r2SCAN+rVV10 gives the (314̄0)-plane 180° domain wall of wz-InN (array of kinks spaced 3.5 cells apart on an IDB*, wall moves as the kinks move, -4% equibiaxial strain in the (0001) plane) (remark: one structure has almost no gap) an avg. In bond length, mid-domain of 2.124 Å, an In mean bond length (domain wall) of 2.115 Å and a d_mean(In) at the domain-wall-motion transition state of 2.112 Å.